Simulation summary

compound  symmetry  system  theory  remark  DOS within ~0.2 eV of EF [states/eV per atom]
AlInGe  P6_3/mmc  at p = 4 GPa  PBE  doubtful  0.421
BiP2  P2_1/m  -  LDA  -  0.315
Sb2Ga2PAs3  R3m  -  PBE  -  0.386
WLa2Te6  R-3  at p = 1.5 GPa  PW91  -  0.692